formula  system  functional  result
aqueous [Mg(NH2OH)(H2O)5]²⁺  octahedral, singlet, ligand bound by 1 O on N, protonated at amine N; ligand, in any protonation state: hydroxylamine  ωB97M-V/SMD//B3LYP-D4 with no outer waters  net atomic charge of magnesium from intrinsic atomic orbitals 1.66 e; NH₂OH ligand charge (IAO) 0.05 e; average H2O ligand charge (IAO) 0.06 e; max q_IAO(H) 0.437 e
[Mg(H₂PO₄)(H₂O)₅]⁺ dissolved in water  octahedral, singlet, ligand bound by 1 phosphoryl O, protonated at phosphoryl O ×2; ligand, in any protonation state: phosphate  ωB97M-V/SMD//B3LYP-D4 with no outer waters  net atomic charge of magnesium from intrinsic atomic orbitals 1.66 e; H₂PO₄ ligand charge (IAO) -0.83 e; average H2O ligand charge (IAO) 0.03 e; max q_IAO(H) 0.437 e
neutral complex [Mg(HPO₄)(H₂O)₅] in water  octahedral, singlet, ligand bound by 1 phosphoryl O, protonated at phosphoryl O; ligand, in any protonation state: phosphate  ωB97M-V/SMD//B3LYP-D4 with no outer waters  net atomic charge of magnesium from intrinsic atomic orbitals 1.65 e; HPO₄ ligand charge (IAO) -1.73 e; average H2O ligand charge (IAO) 0.01 e; max q_IAO(H) 0.433 e
aqueous [Mg(HO2)(OH)(H2O)3]  trigonal bipyramidal, singlet, ligand bound by 1 O, protonated at O; ligand, in any protonation state: peroxide  ωB97M-V/SMD//B3LYP-D4 with no outer waters  net atomic charge of magnesium from intrinsic atomic orbitals 1.66 e; HO₂ ligand charge (IAO) -0.85 e; average H2O ligand charge (IAO) 0.03 e; net IAO charge on coordinated hydroxide -0.90 e; max q_IAO(H) 0.436 e